We ran binary-encounter-Bethe (BEB) theory on Hartree-Fock orbitals with an ωB97M-V threshold on gaseous SiMeF (name: fluoro(methyl)silicon) (remark: this method missed its lab check) and found that its peak total electron-impact ionization cross section is 6.97 Å².

When an H atom (of a hydroxyl; nearest O at 1.008 and 1.63 Å; its O has Ga at 1.99 Å (which has 5 O), In at 2.25 Å (6 O), In at 2.28 Å (6 O)) at interstitial H (charge +1; as a hydroxyl; nearest metals In at 2.6 Å, In at 2.6 Å, Ga at 2.6 Å, Ga at 2.7 Å and In at 3.0 Å) in amorphous multicomponent oxide with In, Ga and Zn cations in a mole ratio of 3:2:1 is calculated with LAK on r²SCAN geometries (remark: such values missed their lab check, which had only other elements; a learned potential made the glass), the quadrupole coupling C_Q of ²H is 0.176 MHz and the field-gradient asymmetry η is 0.08.

We ran rev-vdW-DF2 on an ordered monolayer of the thiol C7H8S (R-SH → RS* + H*, R = benzyl, H* on a surface anion) on pristine (0001) face of the α polymorph of Al₂O₃ (5.11 × 10¹⁴ molecules/cm², 2 per cell) (remark: not checked against measurements) and found that its reaction energy per molecule (from the uncoated surface and the gas, negative if favourable) is -1.78 eV and its reaction energy per area (from the uncoated surface and the gas, negative if favourable) is -9.1 eV/nm².

When a surface Ir atom (bonded to 9 Ir, and to C and Co of the adsorbate; 0.2 Å above the adsorbate-free surface's top heavy atom) beside reacted Co(CO)3(NO) (split into C2CoNO3 (on Ir) and CO (on Ir)) on bare Ir(111) (coverage 0.98 per nm²) is calculated with r²SCAN ΔSCF on r²SCAN+rVV10 geometries (remark: its lab check passed, but had no case like this; other products may be lower), the core-level Ir 4f7/2 binding energy (from the Fermi level, calibrated to one measured line) is 60.71 eV, the core-level Ir 4f7/2 binding-energy shift (relative to the substrate's own line) is -0.10 eV, the initial-state part of the Ir 4f7/2 shift (relative to the substrate's own line) is -0.28 eV and the final-state (screening) part of the Ir 4f7/2 shift (relative to the substrate's own line) is 0.18 eV.

When an O atom (bonded to 4 Zn; 2.91 Å from the defect) at an O vacancy holding one H (charge +1; as H on metal; the missing O was bonded to 2 In and 2 Zn; nearest metals Zn at 2.0 Å, In at 2.2 Å, Zn at 2.3 Å, In at 2.4 Å and In at 2.8 Å) in a-In-Zn-O (cation ratio In:Zn = 1:5) is calculated with DFT (r2SCAN) (remark: such values missed their lab check; a learned potential made the glass), the quadrupole coupling C_Q of ¹⁷O is 3.84 MHz and the field-gradient asymmetry η is 0.55.

When the 13 O atoms (those within 4 Å of the defect) at an O vacancy holding one H (charge +1; as H on metal; the missing O was bonded to 2 In and 2 Zn; nearest metals In at 1.9 Å, Zn at 2.0 Å, Zn at 2.2 Å, In at 3.0 Å and Ga at 3.0 Å) in amorphous multicomponent oxide with In, Ga and Zn cations in a mole ratio of 1:1:4 is calculated with DFT (r2SCAN) (remark: not checked against measurements; a learned potential made the glass; without the cell's charged background, about 0.2 eV higher per unit of positive charge), the mean initial-state O 1s binding-energy shift (relative to the same atoms without the defect) is 0.34 eV.

We ran RPBE//rev-vdW-DF2 on CHCHCH* → C₂H₂* + CH* on Rh(100) (remark: not checked against measurements) and found that its reaction energy (each species adsorbed separately) is -0.64 eV.

We ran r²SCAN on r²SCAN+rVV10 geometries on a vacuum-separated Hf₀.₅Zr₀.₅O₂ (001) slab containing 6 cation planes and constructed from the non-centrosymmetric orthorhombic structure (space group Pca2_1) (polarization along c, alternating Hf and Zr planes, 1×2 surface cell, 2 × (OH⁻ on +P, H⁺ on −P), 1 Zn on Hf sites and 1 O vacancy per 53 Å² cell, dopants in the surface cation layer on the +P side) (remark: not checked against measurements; the doped film is only metastable; sensitive to the arrangement of H) and found that its change on doping in the vacuum-level step (polarization's positive face minus polarization's negative face) is 0.05 eV.

We ran harmonic transition-state theory on r²SCAN+rVV10//rev-vdW-DF2 on the reaction Mo(N(CH3)2)4* → Mo(CH3NCH2)(N(CH3)2)3* + H* on Mo/Si-terminated tetragonal MoSi2(110) (remark: the same calculation in rev-vdW-DF2 missed its lab check on barriers) and found that its log10 of the forward rate constant in s⁻¹ (200 °C) is 6.9, its log10 of the forward rate constant in s⁻¹ (300 °C) is 8.0, its log10 of the forward rate constant in s⁻¹ (400 °C) is 8.7, its log10 of the backward rate constant in s⁻¹ (300 °C, per site at unit coverages) is 7.2 and its log10 of the reaction probability per collision from the gas (300 °C) is 0.0.

We ran DFT (r2SCAN) on an O atom (bonded to 2 In and 2 Zn; 3.97 Å from the defect) at an O vacancy holding one H (charge +1; as H on metal; the missing O was bonded to 3 In and 1 Zn; nearest metals Zn at 1.8 Å, In at 2.2 Å, In at 2.3 Å, In at 2.8 Å and In at 2.9 Å) in a-In-Zn-O (cation ratio In:Zn = 1:1) (remark: such values missed their lab check; a learned potential made the glass) and found that its quadrupole coupling C_Q of ¹⁷O is 2.75 MHz and its field-gradient asymmetry η is 0.59.

We ran DFT (r2SCAN) on an extra Ni atom in amorphous Si4O5N2 (charge 0, mean over cells' lowest sites) (remark: a learned potential made the glass) and found that its Bader charge of Ni is 0.13 e and its net spin moment is 0.0 μB.

When Pca2_1 ZrO₂:(La,Sc) with 3.12% La and 3.12% Sc on the cation sublattice and 1.56% charge-compensating V_O on the O sublattice (fully relaxed, one Zr₃₀LaScO₆₃ SQS, uniform shift-across (SA) switching path through Pbcm, O passing through the cation planes) is calculated with DFT (r2SCAN) (remark: not checked against measurements), the switching barrier is 135.4 meV per formula unit, the energy of the reversed state relative to the start, with the dopants left in place is -2.1 meV per formula unit and the spontaneous polarization (half the charge switched along c) is 66.7 μC/cm².

When the Ge_Y-Hᵢ associate in C-type yttrium sesquioxide (0 charge state, on the 6-fold coordinated Y site (Y–O = 2.28 Å)) is calculated with DFT (r2SCAN) (remark: such values missed their lab check), the initial-state O 1s binding-energy shift from the perfect crystal (one atom 3.6 Å from the defect's centre) is 0.05 eV and the initial-state O 1s binding-energy shift from the perfect crystal (mean over 2 atoms 4.0 Å from the defect's centre) is -0.11 eV.

When a Pb substitutional on Ce in ceria (cerium(IV) oxide) is calculated with DFT (r2SCAN), the Bader charge of the Pb atom (defect charge +3) is 2.20 e, the Bader charge of the Pb atom (defect charge +2) is 2.21 e, the Bader charge of the Pb atom (defect charge 0) is 2.16 e and the Bader charge of the Pb atom (defect charge -2) is 1.48 e.

When the C_O-Ti_Hf associate in ordered Hf₀.₅Zr₀.₅O₂ (space group Pc) (polar orthorhombic phase, Hf and Zr in alternate (001) planes, charge +1, spin 1/2, on the O site with 2 Hf and 1 Zr at a mean 2.11 Å, about C1 symmetry, nucleus: Ti with 6 O at 1.96 to 2.33 Å and 1 C at 2.02 Å, part of the defect, 2.02 Å from the atom with the most spin) is calculated with PBEsol on HSE06 geometries (remark: transition-metal guests' couplings missed their lab check; this charge is never the stable one; the orbital term is left out, and may be large), the axial ⁴⁷Ti hyperfine coupling b (A∥ = a + 2b) is 0.24 MHz.

We ran DFT (r2SCAN) on Al on Zn's site next to interstitial H in zinc-blende ZnS (space group F-43m) (charge 0) (remark: such values missed their lab check, which had only other elements) and found that its initial-state S 2p binding-energy shift from the perfect crystal (mean over 3 atoms 2.4 Å from the defect's centre) is 0.02 eV, its initial-state Zn 2p binding-energy shift from the perfect crystal (mean over 2 atoms 2.7 Å from the defect's centre) is -0.18 eV, its initial-state Zn 2p binding-energy shift from the perfect crystal (one atom 2.8 Å from the defect's centre) is -0.17 eV, its initial-state S 2p binding-energy shift from the perfect crystal (mean over 3 atoms 3.4 Å from the defect's centre, the lower in value of 2 sorts there) is -0.09 eV, its initial-state S 2p binding-energy shift from the perfect crystal (one atom 3.4 Å from the defect's centre, the higher in value of 2 sorts there) is 0.07 eV and its initial-state Zn 2p binding-energy shift from the perfect crystal (mean over 4 atoms 4.1 Å from the defect's centre) is 0.06 eV.